Calculations on CuCd2AlSe4 [#82] with GGA-PBEsol yield a Hill-averaged shear modulus G_H of 20.96 GPa, an E_Hill of 56.48 GPa, a C11 of 79.96 GPa, a C12 of 53.74 GPa, a C13 of 53.04 GPa and a C33 of 75.99 GPa. Calculations on the (11-20) surface of Fe5Si [P-3m1] (3.9 Å film) with GGA-PBEsol yield an electron work function of 4.96 eV.